{"formula": "Sc-Fe-Ru compound ScFe4Ru", "sg": "No. 216", "xc": "r2SCAN", "net magnetic moment μ [μ_B/atom]": 1.87}
{"formula": "BaCuVS3 (barium copper vanadium sulfide)", "sg": "No. 63", "xc": "r2SCAN", "net magnetic moment μ [μ_B/atom]": 0.33}
{"formula": "Cs3Np3SnS8 (cesium neptunium tin sulfide)", "sg": "No. 166", "xc": "r2SCAN+rVV10", "net magnetic moment μ [μ_B/atom]": 0.00}
{"formula": "Fe-Rh-Pd compound Fe3Rh2Pd", "sg": "No. 123", "xc": "r2SCAN", "net magnetic moment μ [μ_B/atom]": 2.06}